Within PBEsol, a neutral native Se interstitial (Se(i)) in In4Ga3Te6Se (P-1) (28 atoms per supercell) is found to have an average DOS within approximately ±0.4 eV of the Fermi level of 0.418 states/eV per atom. Within r2SCAN+D3(BJ)-ATM+SOC, a B substitutional on C (BC) (site 1 of 8) in Zr3NbSi4C8 (Pm) (1 of 16 replaced) is found to have an average DOS within approximately ±0.4 eV of the Fermi level of 0.159 states/eV per atom. Ba2PdZn3Ga4 (P-4m2) was studied in PBEsol, where its average DOS within approximately ±0.4 eV of the Fermi level equals 0.503 states/eV per atom. Co3CuAl4 (P4/mmm) was studied in AM05, where its average DOS within approximately ±0.4 eV of the Fermi level equals 0.420 states/eV per atom. Ag substituting for Bi in Ti6ZnBi (P-6m2) (1 in 6) was studied in PBEsol (remark: doubtful: the average over energy may be far from the value at the Fermi level itself, and can even change the other way), where its average DOS within approximately ±0.4 eV of the Fermi level equals 1.201 states/eV per atom. Within r2SCAN, Fe substituting for Ir in VIr3 (Pm-3m) (16.7% Fe) (remark: doubtful) is found to have an average DOS within approximately ±0.4 eV of the Fermi level of 0.702 states/eV per atom, a spin polarisation near the Fermi level of -17.88 %, a total spin moment per cell of 2.321 μ_B and a maximum spin magnetic moment on a single atom of 3.035 μ_B. A Ba substitutional on Sr (BaSr) (15-fold site) in Sr3Ir2Ga4 (C2/m) (1 of 12 replaced) was studied in HISS, where its average DOS within approximately ±0.4 eV of the Fermi level equals 0.447 states/eV per atom. Within PBEsol, a neutral La-site vacancy (VLa) (site 1 of 4) in La7Ir2Te2 (Imm2) (33 atoms per supercell) is found to have an average DOS within approximately ±0.4 eV of the Fermi level of 1.036 states/eV per atom. Ga substituting for Cu (6-fold site) in Ti3Cu3O (Fd-3m) (1 in 12) was studied in r2SCAN, where its average DOS within approximately ±0.4 eV of the Fermi level equals 0.860 states/eV per atom. Within PBEsol, a neutral Ti-site vacancy (VTi) (site 2 of 3) in Ti5Pt4Pd (P4/mmm) (40 atoms per supercell) is found to have an average DOS within approximately ±0.4 eV of the Fermi level of 1.001 states/eV per atom. Ca2Cu2PAs (P-6m2) was studied in PBEsol, where its average DOS within approximately ±0.4 eV of the Fermi level equals 0.233 states/eV per atom. Ag2Cu (P-3m1) was studied in N12, where its average DOS within approximately ±0.4 eV of the Fermi level equals 0.273 states/eV per atom. Within LDA, a Bi substitutional on Sn (BiSn) in Cu2Sn (P4/nmm) (1 of 8 replaced) is found to have an average DOS within approximately ±0.4 eV of the Fermi level of 0.315 states/eV per atom. Within r2SCAN, a neutral Sn-site vacancy (VSn) in Au2SnSb2 (R-3m) (35 atoms per supercell) is found to have an average DOS within approximately ±0.4 eV of the Fermi level of 0.440 states/eV per atom. Mo3Ir2Ni (Amm2) was studied in PBEsol, where its average DOS within approximately ±0.4 eV of the Fermi level equals 0.829 states/eV per atom. Within HSE12, Re substituting for Nb in NbRh (P4/mmm) (1 in 16) is found to have an average DOS within approximately ±0.4 eV of the Fermi level of 0.517 states/eV per atom. A neutral Pt-site vacancy (VPt) (site 2 of 4) in HfPt4Se9Te (P3m1) (45 atoms per supercell) was studied in GFN1-xTB (tight binding), where its average DOS within approximately ±0.4 eV of the Fermi level equals 0.438 states/eV per atom. Within optB88-vdW, Nb substituting for V (site 1 of 2) in V3Cr5 (Cmmm) (1 in 12) is found to have an average DOS within approximately ±0.4 eV of the Fermi level of 0.768 states/eV per atom. NiTeS2 (R-3m) was studied in LDA, where its average DOS within approximately ±0.4 eV of the Fermi level equals 0.702 states/eV per atom. Within r2SCAN, an Al substitutional on Ga (AlGa) in FeNiGa2 (P4/mmm) (1 of 16 replaced) is found to have an average DOS within approximately ±0.4 eV of the Fermi level of 0.455 states/eV per atom. Ta2W3S8Se2 (P1) was studied in r2SCAN, where its average DOS within approximately ±0.4 eV of the Fermi level equals 0.218 states/eV per atom. Y6ZrO12 (R-3) was studied in r2SCAN+D3(BJ), where its average DOS within approximately ±0.4 eV of the Fermi level equals 0.752 states/eV per atom. A neutral In-site vacancy (VIn) in Ca3PdIn3Ge2 (P31m) (27 atoms per supercell) was studied in PBEsol, where its average DOS within approximately ±0.4 eV of the Fermi level equals 0.424 states/eV per atom. FeCo4Ni3 (Pm) was studied in BEEF-vdW, where its average DOS within approximately ±0.4 eV of the Fermi level equals 1.085 states/eV per atom, its spin polarisation near the Fermi level equals -70.23 % and its maximum spin magnetic moment on a single atom equals 2.610 μ_B.